Calculated properties

r²SCAN+rVV10 gives a single Rh adatom on bare ZrN(100) (remark: this method missed its lab check on barriers; the program warned about an electronic state) a hopping diffusion barrier E_hop along the lowest-barrier direction of 0.845 eV.